Calculated properties

At the r2SCAN+rVV10 level, the polar o-phase of HfO2 (Pca2_1) with Sn substituting 3.12% of the cations and 1.56% of the O sites left vacant without charge compensation (fully relaxed Hf31SnO63 supercell, one special quasi-random structure) (remark: not checked against measurements) shows a mean static permittivity (at fixed strain) of 21.5, a mean optical permittivity of 4.83, a static permittivity along the long axis a (at fixed strain) of 19.3, a static permittivity along b (at fixed strain) of 23.0 and a static permittivity along the polar axis c (at fixed strain) of 22.3.
At the RPBE//rev-vdW-DF2 level, the elementary step OH* + * → H* + O* on Rh(211) with 7.5 O/nm² pre-adsorbed (slab cell with a surface area of 1.07 nm²) (remark: not checked against measurements) shows a reaction energy (each species adsorbed separately) of 0.92 eV.
According to r2SCAN + Boltzmann transport, D022 Al3Ti(112) with 16.4 O atoms per nm², deposited at random and annealed (2 structures sampled and averaged, surface repeat unit of 110 Å²) (remark: this method missed its lab check on pure metals) has a diffuseness 1 - p of electron scattering (share of drift momentum lost, 0 if specular) of 0.839, an added resistivity times thickness per surface of a thick film (averaged over current directions) of 21.18 μΩ cm nm, an added resistivity times thickness per surface of a thick film (current along [11-1]) of 24.82 μΩ cm nm and an added resistivity times thickness per surface of a thick film (current along [1-10]) of 17.54 μΩ cm nm.
At the r2SCAN+rVV10 level, layered hexagonal (held flat) GaN with B on 25% of the cation sites (stress-free, one quasi-random Ga36B12N48 cell) (remark: not checked against measurements) shows a lattice constant a of 3.059 Å and a lattice constant c of 5.230 Å.
According to DFT (LDA), tetragonal Hf0.5Zr0.5O2 in P42/nmc with Y at 6.25% and Ga at 6.25% of the cation sites and O vacancies at 3.12% of the O sites for charge neutrality (fully relaxed Hf14Zr14Y2Ga2O62 supercell, one special quasi-random structure) (remark: the same calculation in r2SCAN+rVV10 missed its lab check; the cell is held, and may deform if free) has a mean static permittivity (at fixed strain) of 31.8, a lowest principal static permittivity (at fixed strain) of 22.6, a middle principal static permittivity (at fixed strain) of 34.0 and a highest principal static permittivity (at fixed strain) of 38.9.
At the LAK on r2SCAN geometries level, an O atom (bonded to 4 In; 2.45 Å from the defect) at an O vacancy holding one H (charge +1; as H on metal; the missing O was bonded to 4 In; nearest metals In at 2.0 Å, In at 2.1 Å, In at 2.4 Å, In at 2.4 Å and In at 3.7 Å) in amorphous In2O3 (remark: such values missed their lab check; a learned potential made the glass) shows a quadrupole coupling C_Q of ¹⁷O of -1.90 MHz.
At the RPBE on rescaled rev-vdW-DF2 geometries level, one In atom filling a single Al vacancy in the top atomic layer of the Al-terminated (110) facet of Al3Ta (remark: the same calculation in rev-vdW-DF2 missed its lab check on pure metals) shows a substitution energy (In taken from gaseous InH3 minus 3/2 H2, Al returned to solid Al) of -1.55 eV and a segregation energy (from the like site 5.3 Å deep, negative if this site is favored) of -1.03 eV.
At the PBE0-D4//rev-vdW-DF2 level, solid Ta(C9H20N3)(NMe2)4 (C9H20N3 has SMILES CCN=C([N-]C(C)(C)C)N(C)C) (P21/c phase, molecular solid, 4 formula units in each primitive cell) (remark: the same calculation in rev-vdW-DF2 missed its lab check on differences between like compounds; melting and decomposition are ignored; this method overstates metal-organics' vapor pressures, on average over tenfold) shows a log10 of the vapor pressure in Pa (25 °C) of -0.1, a log10 of the vapor pressure in Pa (125 °C) of 4.1, a log10 of the vapor pressure in Pa (175 °C) of 5.5, a log10 of the vapor pressure in Pa (225 °C) of 6.6 and a sublimation temperature at a vapor pressure of 1 Torr of 343 K.
At the optB88-vdW on rev-vdW-DF2 geometries level, an ordered monolayer of the amine C10H6F17N (R-NH2 → RNH2*, R = 1H,1H,2H,2H-perfluorodecyl) on bare W(110) (remark: this kind of calculation missed its lab check) shows a packing density with the lowest energy per molecule (out of 2.36, 2.83 and 3.54) of 2.83 molecules/nm².
According to ωB97M-V//PBE0-D3(BJ), the gas-phase reaction AlCl2(NMe2) → AlHCl2 + MeN=CH2 (remark: not checked against measurements) has a reaction enthalpy at 298 K of 183.6 kJ/mol, a Gibbs energy of reaction at 298 K and 1 bar of 133 kJ/mol, a Gibbs energy of reaction at 500 K and 1 bar of 97 kJ/mol and a Gibbs energy of reaction at 700 K and 1 bar of 62 kJ/mol.
At the hybrid DFT (HSE06) level, Ga on Si's site next to interstitial Fe in diamond cubic Si (Fd-3m) (charge +1, spin 2, about Cs symmetry, nucleus: Fe with 1 Ga at 2.43 Å and 9 Si at 2.46 to 2.89 Å, part of the defect and with the most spin) shows a net spin on the atom (in its Voronoi cell) of 3.176 electrons, a net s spin on the atom (in its PAW sphere) of 0.019 electrons, a net p spin on the atom (in its PAW sphere) of 0.017 electrons and a net d spin on the atom (in its PAW sphere) of 3.109 electrons.
According to CCSD(T)//ωB97X-D3(BJ), Cl⁻ production by DEA to gas-phase SiHClBr with SiHBr as the neutral fragment (remark: not checked against measurements) has a thermochemical threshold energy at 0 K of -0.26 eV.